Computed values

| Compound | Space group | Case | Functional | Remark | Calculated E<sub>gap</sub> [eV] | experimental value |
|---|---|---|---|---|---|---|
| InAl<sub>2</sub>As<sub>2</sub>Bi | P3m1, no. 156 | - | LDA | - | 0.0 | - |
| MgHgF4 | Cmmm | - | HSE06@PBE | - | 4.1 | - |
| CuSnPF | P4/mmm, no. 123 | [001], [100] shear strain component = +4.5% | LAK | - | 0.0 | - |
| ordered MoS<sub>0.5</sub>Se<sub>1.5</sub> | P-3m1, no. 164 | +0.75% (0001) biaxial strain | HSE06@PBE | - | 1.0 | - |
| ordered Sn<sub>0.5</sub>Ge<sub>0.5</sub>S<sub>0.25</sub>Se<sub>0.75</sub> | Pm, no. 6 | - | r²SCAN+rVV10 | - | 1.0 | - |
| ordered Cd<sub>0.25</sub>Zn<sub>0.75</sub>Te | P3m1, no. 156 | +2.4% biaxial strain in (0001), no Poisson relaxation | PBE0@PBE | - | 2.4 | - |
| Sn<sub>3</sub>ZrS<sub>7</sub>Se | P3m1, no. 156 | - | PBE+D3(BJ) | - | 0.4 | - |
| FeV | Pm-3m, no. 221 | -1% (001) biaxial strain | revPBE | - | 0.0 | - |
| ordered Ta<sub>0.5</sub>Nb<sub>0.5</sub>S<sub>1.5</sub>Se<sub>0.5</sub> | P3m1, no. 156 | +1.6% biaxial strain in (0001), no Poisson relaxation | PBEsol | - | 0.0 | - |
| defect chalcopyrite Al<sub>2</sub>CdTe<sub>4</sub> | - | +3% biaxial strain in (001), no Poisson relaxation | HSE06 | - | 2.5 | - |
| GeBi<sub>3</sub>SbTe<sub>7</sub> | P3m1, no. 156 | under 4 GPa pressure | HSE06 | doubtful: the step to a band edge, which was taken from another method's bands, may not hold here | 0.4 | - |
| trigonal Se | P3221 | +2% biaxial strain in the (0001) plane | HSE06@PBE | - | 1.2 | unstrained Se (hexagonal, P3121): band gap = 1.75 eV (approximate value, optical) |